Simulation summary

When an I atom (bonded to Ti of the surface; one of 4 alike) of intact adsorbed SiI4 on bare TiN(100) (coverage 0.86 per nm²) is calculated with r2SCAN on r2SCAN+rVV10 geometries (remark: partly dissociated, with a bond stretched by over 18%; at best metastable, as a reacted form is lower), the Bader charge on I in the ground state is -0.51 e, the I Bader charge (core-hole state, incl. hole charge) is 0.01 e and the Bader electron gain ΔN of the adsorbate in response to core ionization (overestimates the transferred charge) is 0.71.
When an I atom (bonded to Ge of the surface) of reacted SiH2I2 (split into H3IO2Si (with H2O2 from the slab, with no bond to the surface), H (on Ge) and I (on Ge)) on germanium (100) surface (2×1) whose dimers each carry one hydrogen atom and one OH group, with all the groups on the same side of the row (surface coverage 0.78 nm⁻²) is calculated with r2SCAN on r2SCAN+rVV10 geometries (remark: other products may be lower), the Bader charge on I in the ground state is -0.39 e, the I Bader charge (core-hole state, incl. hole charge) is 0.16 e and the Bader electron gain ΔN of the adsorbate in response to core ionization (overestimates the transferred charge) is 0.41.
We ran r2SCAN on r2SCAN+rVV10 geometries on an I atom (in BI; bonded to B) of reacted BI3 (split into BI (on Cu) and 2 × I (on Cu)) on clean (111) surface of copper (surface coverage 1.14 nm⁻²) (remark: other products may be lower) and found that its Bader charge on I in the ground state is -0.26 e, its I Bader charge (core-hole state, incl. hole charge) is 0.02 e and its Bader electron gain ΔN of the adsorbate in response to core ionization (overestimates the transferred charge) is 0.88.